First-principles data

## ScPd8In2 (C2/m)
r2SCAN meta-GGA results
average Bader charge of Sc: 1.68 e
average Bader charge of Pd: -0.40 e
average Bader charge of In: 0.74 e

## monoclinic Sc4Co3Sb4 (Pm)
r2SCAN meta-GGA results
plasma frequency ωp: 1.46 eV
r.m.s. Fermi speed: 2.25 ×10⁵ m/s
figure of merit ρ0λ: 61.9 ×10⁻¹⁶ Ω m²
minimum unscreened plasma frequency: 1.15 eV
highest plasma frequency ωp in any direction: 1.60 eV
product of bulk resistivity and mean free path (ρ0λ) along the optimal axis: 50.8 ×10⁻¹⁶ Ω m²

## orthorhombic Y2CrVO8 (F222)
r2SCAN + SOC results
μ_orb of Cr (spins ∥ c): -0.006 μ_B
orbital magnetic moment of chromium with spins along the a axis: -0.013 μ_B

## Sc5TiC4 (C2/m)
r2SCAN meta-GGA results
total magnetic moment per atom: 0.11 μ_B/atom

## Ag4AuSn (Amm2)
r2SCAN meta-GGA results
elastic tensor component C44: 20.3 GPa
elastic tensor component C55: 21.3 GPa
elastic tensor component C66: 24.6 GPa

## hexagonal BaMg5 (P6/mmm)
r2SCAN meta-GGA results
5p-projected electron count per Ba site in the occupied bands: 6.0
occupied Ba 5p band center relative to the Fermi level: -13.95 eV

## BaCu2Sb4 (Fddd)
r2SCAN+rVV10 results
plasma frequency ωp: 2.20 eV
r.m.s. Fermi speed: 4.38 ×10⁵ m/s
figure of merit ρ0λ: 46.8 ×10⁻¹⁶ Ω m²
minimum unscreened plasma frequency: 1.99 eV
highest plasma frequency ωp in any direction: 2.37 eV
product of bulk resistivity and mean free path (ρ0λ) along the optimal axis: 39.7 ×10⁻¹⁶ Ω m²

## monoclinic CuCoOS (P2_1/m)
r2SCAN meta-GGA results
calculated density: 4.87 g/cm^3

## monoclinic Zr2NbSe4 (C2/m)
r2SCAN meta-GGA results
4d-projected electron count per Zr site in the occupied bands: 3.0
occupied Zr 4d band center relative to the Fermi level: -3.19 eV
4d-projected electron count per Nb site in the occupied bands: 4.2
occupied Nb 4d band center relative to the Fermi level: -2.54 eV
4p-projected electron count per Se site in the occupied bands: 4.5
occupied Se 4p band center relative to the Fermi level: -4.26 eV

## SrHg2O2Cl2 (P21/c)
r2SCAN meta-GGA results
elastic tensor component C44: 19.9 GPa
elastic tensor component C55: 20.0 GPa
elastic tensor component C66: 25.7 GPa
elastic tensor component C15: -2.0 GPa
elastic tensor component C25: -2.8 GPa
elastic tensor component C35: 0.8 GPa

## monoclinic Cs3Ba2US6 (C2/m)
r2SCAN+rVV10 results
ratio of bulk modulus to shear modulus: 1.90
longitudinal sound velocity vL: 3.54 km s⁻¹
transverse wave speed cT: 1.97 km s⁻¹
average acoustic velocity: 2.19 km s⁻¹
Debye characteristic temperature: 202 K
κL,min: 0.40 W/(m K)

## monoclinic PdNpI6 (C2/m)
r2SCAN+rVV10 results
average volume of palladium atoms by Bader partitioning: 19.9 Å³
average volume of neptunium atoms by Bader partitioning: 21.5 Å³
average volume of iodine atoms by Bader partitioning: 45.1 Å³

## tetragonal SrCrMnP2 (I-4m2)
r2SCAN meta-GGA results
PDOS(EF) of strontium 4d orbitals per eV per atom of Sr: 0.064
PDOS(EF) of chromium 3d orbitals per eV per atom of Cr: 0.48
PDOS(EF) of manganese 3d orbitals per eV per atom of Mn: 0.23
PDOS(EF) of phosphorus 3p orbitals per eV per atom of P: 0.18

## trigonal Sr10O(PO4)6 (P3)
r2SCAN meta-GGA results
average electron effective mass: 1.00 m_0

## monoclinic Pd6Ag5Au (C2/m)
r2SCAN meta-GGA results
unscreened Drude plasma energy: 5.86 eV
minimum Drude plasma frequency over polarization directions: 5.64 eV
LSPR quality factor −ε′/ε″ (λ = 633 nm): 0.41
solar-weighted absorptance of an optically thick sample: 34 %
fraction of daylight transmitted by a 10-nm-thick film: 28 %
width of the hyperbolic frequency range: 0.00 eV

## cubic La3Pd20Si6 (Fm-3m)
r2SCAN meta-GGA results
electronic density of states at the Fermi level N(EF): 0.38 per eV per atom

## orthorhombic LaMgSnBi (Pmmm)
r2SCAN+rVV10 results
5p-projected electron count per Sn site in the occupied bands: 2.8
occupied Sn 5p band center relative to the Fermi level: -2.28 eV
6s-projected electron count per Bi site in the occupied bands: 1.7
occupied Bi 6s band center relative to the Fermi level: -11.17 eV
6p-projected electron count per Bi site in the occupied bands: 3.5
occupied Bi 6p band center relative to the Fermi level: -2.81 eV

## monoclinic TiRhSn (Cm)
r2SCAN meta-GGA results
energy above hull (E_hull): 9 meV atom⁻¹
atomisation energy per atom: 5.15 eV/atom
calculated density: 8.06 g/cm^3
energy of formation including the spin-orbit interaction: -0.691 eV/atom

## BiSb7Te12 (C2/m)
r2SCAN+rVV10 results
electron mass 2° off the a-axis: 0.13 m_0
b-axis electron effective mass: 0.14 m_0
electron effective mass at 2° from the normal to the ab plane: 0.37 m_0

## La2MgPtO6 (R-3)
r2SCAN meta-GGA results
elastic tensor component C15: 14.1 GPa

## C6H14ClNO5 (P21)
HSE06 hybrid DFT results
theoretical E_gap: 7.40 eV

## monoclinic Rb2Cd2Te2S (C2/m)
r2SCAN+rVV10 results
5p-projected electron count per Te site in the occupied bands: 5.1
centroid of the occupied Te 5p PDOS (E_VBM = 0): -1.47 eV
3p-projected electron count per S site in the occupied bands: 5.4
centroid of the occupied S 3p PDOS (E_VBM = 0): -1.21 eV

## Hf2Ti3As2 (C2/m)
r2SCAN meta-GGA results
electronic density of states at the Fermi level N(EF): 0.64 per eV per atom

## monoclinic YPd8Zn2 (C2/m)
r2SCAN meta-GGA results
average volume of yttrium atoms by Bader partitioning: 13.0 Å³
average volume of palladium atoms by Bader partitioning: 16.9 Å³
average volume of zinc atoms by Bader partitioning: 11.4 Å³

## tetragonal Rb2KMn2F7 (I4/mmm)
r2SCAN+U results
NN Mn–F separation: 2.10 Å
NN Rb–F separation: 2.79 Å
NN K–F separation: 2.94 Å

## orthorhombic MgCoF5 (Immm)
r2SCAN+U shifted to the HSE06 gap results
refractive index at 589 nm for light polarized along a: 1.52
RI at 589 nm (along b): 1.52
refractive index along the c axis at 589 nm: 1.56

## rhombohedral Ba2NiPd (R3m)
r2SCAN+rVV10 results
EFG tensor eigenvalue Vzz for Ni: 0.74 ×10²¹ V/m²
electric field gradient asymmetry η at the nickel nucleus: 0.00
magnitude of CQ(Ni): 2.89 MHz
frequency of the uppermost Ni NQR line: 1.45 MHz
EFG tensor eigenvalue Vzz for Pd: 6.33 ×10²¹ V/m²
electric field gradient asymmetry η at the palladium nucleus: 0.00

## orthorhombic SrPdO3 (Pnma)
r2SCAN meta-GGA results
c-axis electron effective mass: 1.7 m_0
electron effective mass me* along the a direction: 2.0 m_0
b-axis electron effective mass: 2.2 m_0

## orthorhombic VFe4Ni3 (Immm)
r2SCAN meta-GGA results
PDOS(EF) of vanadium 3d orbitals per eV per atom of V: 0.68
PDOS(EF) of iron 3d orbitals per eV per atom of Fe: 0.37
PDOS(EF) of nickel 3d orbitals per eV per atom of Ni: 0.31

## tetragonal Hf6RuZn (I4/mmm)
r2SCAN meta-GGA results
volume-normalised absorption cross-section of a small spherical particle in water over 400–700 nm: 15 μm²/μm³
volume-normalised absorption cross-section of a small spherical particle in water over 700–1350 nm: 4.8 μm²/μm³

## orthorhombic MoCoP2 (Pnma)
r2SCAN meta-GGA results
unscreened Drude plasma energy: 2.88 eV
minimum Drude plasma frequency over polarization directions: 2.31 eV
energy of the lowest-lying plasmon: 22.56 eV
solar-weighted absorptance of an optically thick sample: 50 %
fraction of daylight transmitted by a 10-nm-thick film: 23 %
width of the hyperbolic frequency range: 0.00 eV

## monoclinic KNaGa2I4 (P2/m)
r2SCAN+rVV10 results
average Bader charge of K: 0.80 e
average Bader charge of Na: 0.87 e
average Bader charge of Ga: 0.57 e
average Bader charge of I: -0.71 e